Calculated properties

formula & system & theory & remark & near-Fermi-level density of states (DOS, window half-width ≈ 0.4 eV) [states/eV per atom] \\
\hline
cubic molybdenum(VI) oxide & Ta$_{Mo}$, on 1 of 8 sublattice sites & optB88-vdW & doubtful & 0.233 \\